Task: estimate the DFT-PBEsol result for neutral V$_{P}$ (site 5 of 5) in AlIn$_{6}$P$_{5}$Sb$_{2}$ (space group R3m, No. 160) (42-atom host supercell) (remark: doubtful).
Answer: net spin moment of the cell 0.339 μB and largest spin moment on one atom 0.049 μB

Task: estimate the r2SCAN+D3(BJ)-ATM result for Mo$_{Ge}$ in stannite copper cadmium germanium selenide (1 in every 5 substituted).
Answer: net spin moment of the cell 2 μB and largest spin moment on one atom 1.428 μB

Task: estimate the N12 result for a neutral Sr vacancy in BaSrSiO4 (space group P21/m) (28-atom cell).
Answer: net spin moment of the cell 2 μB and largest spin moment on one atom 0.523 μB

Task: estimate the WC result for neutral V$_{Cd}$ (site 2 of 2) in ordered Mg$_{0.5}$Cd$_{0.25}$Zn$_{0.25}$O (space group Pm, No. 6) (32-atom host supercell).
Answer: net spin moment of the cell 1.997 μB and largest spin moment on one atom 0.501 μB

Task: estimate the r2SCAN+D3(BJ) result for Ti$_{Cu}$ in delafossite copper aluminum oxide (space group R$\bar{3}$m, No. 166) (1 in every 13 substituted).
Answer: net spin moment of the cell 3 μB and largest spin moment on one atom 1.212 μB

Task: estimate the r2SCAN+rVV10 result for a neutral Au interstitial in Cs2AuMnBr6 (space group I4/mmm) (30-atom cell).
Answer: net spin moment of the cell 13 μB and largest spin moment on one atom 4.320 μB

Q: What does DFT-r2SCAN give for Sb$_{Se}$ in ordered Mg$_{0.5}$Cd$_{0.5}$S$_{0.5}$Se$_{0.5}$ (space group Pmc2$_{1}$, No. 26) (1 in every 8 substituted)?
A: The net spin moment of the cell is 1 μB and the largest spin moment on one atom is 0.368 μB.

Task: estimate the DFT-PBEsol result for C$_{N}$ (site 3 of 4) in Ga$_{4}$InN$_{6}$Y (space group Cm, No. 8) (with 5.56% carbon) (remark: doubtful).
Answer: net spin moment of the cell 0.999 μB and largest spin moment on one atom 0.293 μB

Task: estimate the GAM result for Bi$_{Cu}$ in Cu$_{2}$Na$_{3}$O$_{6}$Sb (space group C2/m, No. 12) (1 in every 6 substituted) (remark: not the ground state).
Answer: net spin moment of the cell 4 μB and largest spin moment on one atom 0.502 μB

Task: estimate the PBEsol+SOC result for neutral V$_{La}$ in CsLaTe$_{2}$ (space group R$\bar{3}$m, No. 166) (28-atom host supercell) (remark: doubtful: the moment doesn't fit the electron count, so bands are partly filled on this k-mesh).
Answer: net spin moment of the cell 1.738 μB, largest spin moment on one atom 0.126 μB and largest orbital moment on one atom, in size 0.029 μB

Task: estimate the EV93 result for Bi$_{Mg}$ in MgSe$_{2}$TeZn$_{2}$ (space group Imm2, No. 44) (1 in every 5 substituted).
Answer: net spin moment of the cell 0.995 μB and largest spin moment on one atom 0.320 μB

Task: estimate the DFT-HSE06 result for N$_{C}$ in carbon (C) (space group P6/mmm, No. 191) (1 in every 36 substituted) (remark: doubtful).
Answer: net spin moment of the cell 0.000 μB and largest spin moment on one atom 0.000 μB